Computed values

Within r2SCAN+rVV10, a vacuum-separated Hf₀.₅Zr₀.₅O₂ (111) slab containing 5 cation layers and constructed from the monoclinic structure (space group P21/c) (Hf and Zr in alternate planes, with 1 HCl taken up on each face per 49 Å² cell) (remark: not checked against measurements; sensitive to the arrangement of H) is found to have an average M–O_4c bond length at the higher-vacuum-level surface of 2.20 Å, an avg. O Bader charge (bound to 4 cations, higher-E_vac face) of -1.34 e, a mean bond distance of OH bridging 2 cations on the side with the higher vacuum level of 2.13 Å and an avg. Bader charge of 2-fold cation-coordinated OH on the slab face with higher E_vac of -0.69 e.